r2SCAN+rVV10 gives a surface O atom (bonded to Zn, In and Ga; 2.3 Å below the adsorbate-free surface's top heavy atom) beside intact adsorbed SiMe3(NHSiMe3) on bare amorphous InGaZnO4 (coverage 0.86 per nm²) (remark: one small patch, and a learned potential made the glass; a bond of the surface opens) an O-Zn bond distance of 1.98 angstrom, an O-In bond distance of 2.07 angstrom and an O-Ga bond distance of 2.09 angstrom.